compound & symmetry & functional & formation energy from the elements [eV atom⁻¹] \\
\hline
Ca8IrPd2 & Cm & r2SCAN & -0.35 \\